Simulation summary

Task: estimate the LDA result for a sheet of NbWO4 [Cm] (1 layer) (remark: doubtful: it includes the strain energy of another functional's geometry).
Answer: formation energy from the elements -2.47 eV atom⁻¹

Task: estimate the PBEsol result for the Fe-Ni compound Fe5Ni2 [C2/m, monoclinic].
Answer: formation energy from the elements 0.07 eV atom⁻¹

Q: What does PBE give for Pb2Ge2SSeTe2 [Pmm2, orthorhombic]?
A: The formation energy from the elements is -0.25 eV atom⁻¹.

Task: estimate the LDA result for a sheet of iron selenide [P4/nmm, tetragonal] (1 layer) (remark: doubtful: it includes the strain energy of another functional's geometry).
Answer: formation energy from the elements -0.29 eV atom⁻¹

Task: estimate the PBEsol result for SrPbHfTiO6 [Pmmm, orthorhombic].
Answer: formation energy from the elements -2.86 eV atom⁻¹

Task: estimate the PBE result for the ruthenium nickel silicide RuNiSi4 [P4/mmm, tetragonal] (remark: doubtful: it includes the strain energy of another functional's geometry).
Answer: formation energy from the elements -0.29 eV atom⁻¹

Task: estimate the PBE result for the Co-Ru compound Co3Ru [Pm-3m, cubic].
Answer: formation energy from the elements 0.16 eV atom⁻¹

Q: What does MACE-MPA-0 (machine-learned potential) give for In2Al8P5Sb4As [Cm, monoclinic]?
A: The formation energy from the elements is -0.33 eV atom⁻¹.